Simulation summary

At the DFT-PBEsol level, ordered W₀.₅Mo₀.₅O₃ (space group #160) (+1% uniaxial strain along [0001]) shows an energy relative to the unstrained cell of 0.634 meV/atom and a uniaxial stress, positive in tension of 1.448 GPa.

According to DFT-PBEsol, CdCu₂GeSe₃Te (space group #8) (-1% uniaxial strain along [010]) has an energy relative to the unstrained cell of 0.461 meV/atom and a uniaxial stress, positive in tension of -0.632 GPa.

According to MACE-MPA-0 (machine-learned potential), SnHfCd₂O₆ (space group #146) (-3% biaxial strain in the (0001) plane) has an energy relative to the unstrained cell of 22.70 meV/atom and a mean in-plane stress, positive in tension of -9.391 GPa.

At the DFT-r2SCAN level, Al3B3As4Sb2 (space group P3m1) (+1.5% biaxial strain in the (0001) plane, other dimensions held) shows an energy relative to the unstrained cell of 5.294 meV/atom and a mean in-plane stress, positive in tension of 2.736 GPa.